Calculated properties

Formula & Space group & Case & Theory & Remark & Result \\
\hline
MgPb3S2Se2 & Pmm2 & neutral Pb vacancy (site 1 of 3), 32-site supercell & r2SCAN meta-GGA & - & average nearest-neighbor outward relaxation at the defect site 0.037 Å; maximum host-atom displacement Δr_max 0.173 Å \\
Y5AuSe4 (100) & I4/m & 13.6-Å-thick slab & r2SCAN meta-GGA & - & average nearest-neighbor distance 2.819 Å; vertical distance between the film's topmost and bottommost nuclei 13.04 Å; shortest interatomic contact 2.725 Å \\
Ca3La5Se8 & R-3m & neutral La vacancy (site 3 of 3), pure-element reservoirs, 32-atom supercell & r2SCAN meta-GGA & - & ΔEf 1.67 eV \\
CaMgCu & P4/nmm & - & r2SCAN meta-GGA & - & E_form -0.08 eV/atom \\
Ti5WZn2 & I4/mmm & - & r²SCAN+SOC & - & density of electronic states g(E) within roughly 0.2 eV on either side of the Fermi level 1.278 states/eV per atom \\
HfRuSi (010) & Pnma & 6.1-Å-thick slab & mBEEF & doubtful: it includes the strain energy of another functional's geometry & γ_surf 2.55 J/m² \\
ordered Sn0.1875Ge0.1875Si0.625 & Cm & neutral Sn vacancy (next to 1 Ge and 3 Si), 32-site supercell & DFT (PBEsol) & - & density of electronic states g(E) within roughly 0.4 eV on either side of the Fermi level 0.206 states/eV per atom \\
Ni2Ru2Co4Si3Ge & Pm & - & HSE06 hybrid DFT & - & theoretical electronic band gap 0.00 eV \\
YPdZn & P31m & Ga substituting for Zn, 1 in 9 & r2SCAN meta-GGA & - & density of electronic states g(E) within roughly 0.4 eV on either side of the Fermi level 0.618 states/eV per atom \\
ZrAuGa2 & P4/mmm & Al substituting for Ga, 1 in 16 & HSE06 hybrid DFT & - & substitution energy -0.10 eV \\
Pd3Sn & I4/mmm & neutral H interstitial, 32-atom cell, Pd-rich & r2SCAN meta-GGA & - & ΔEf 0.49 eV \\
β-diniobium carbide & P-31m & - & r2SCAN meta-GGA & - & cell volume per atom 14.0 Å^3/atom \\
ordered W0.4Mo0.6S2 & Cm & - & vdW-DF-cx & - & direction-averaged hole mass mh (harmonic mean) 0.688 mₑ \\
Al4BN2As3 & Cm & - & DFT (PBEsol) & - & cell volume per atom 15.6 Å^3/atom \\
Sr4SiGe3F4 & Pm & - & HSE06 hybrid DFT & - & SrGeF–SrSiF mixing energy (R-3m endmembers as reference) 2.248 meV/atom \\
MgCd2Hg2S5 (100) & I-4m2 & 6.2-Å-thick slab & DFT-LDA & - & theoretical direct gap Eg,dir 1.488 eV \\